* Si2CN4 [Aea2, no. 41], point defect Hf(Si): r2SCAN (remark: this charge state isn't settled) distance from the Hf atom to its nearest neighbour, N (charge +1) 2.00 Å, displacement of the Hf atom from the lattice site (charge +1) 0.27 Å, distance from the Hf atom to its nearest neighbour, N (charge -3) 2.00 Å, displacement of the Hf atom from the lattice site (charge -3) 0.65 Å